Computed values

Compound & Space group & Functional & Isotropic shear modulus μ (Hill approximation) [GPa] & E_VRH [GPa] & Elastic constant C11 [GPa] & Elastic constant C12 [GPa] & Elastic constant C13 [GPa] & Elastic constant C33 [GPa] \\
\hline
HgZn3S3Te & P3m1, no. 156 & PET-OMAD-S+D3(BJ) (machine-learned potential) & 17.81 & 49.06 & 87.31 & 52.10 & 48.68 & 134.0 \\
AlAsSnSe & P3m1, no. 156 & MACE-MPA-0+D3(BJ) (machine-learned potential) & 13.92 & 34.59 & 72.92 & 23.45 & 9.24 & 19.19 \\